First-principles data

Crystal, Symmetry, Theory, Result
TaVNi14, P4/mmm, DFT-r2SCAN, Ta local moment -0.06 μB; V local moment -0.49 μB
Na2MnTiS4, P2/m, DFT-r2SCAN, Mn local moment 4.18 μB; Ti local moment 0.34 μB
Cs3Pu3S8Sn, R-3m, r²SCAN+rVV10, Pu local moment 4.63 μB; Sn local moment 0.03 μB
Al2Fe7Y3, R-3m, DFT-r2SCAN, Al local moment -0.15 μB
Pt12RhSb3, P4/mmm, DFT-r2SCAN, Rh local moment 0.76 μB
CH8CuN2O5P2, C2/c, r²SCAN+rVV10, Cu local moment 0.73 μB
Ba3Fe2O9Y, P-3m1, r²SCAN+U, Fe local moment 3.26 μB
Cl8CsMnSn2, P-1, r²SCAN+U+rVV10, Mn local moment 3.75 μB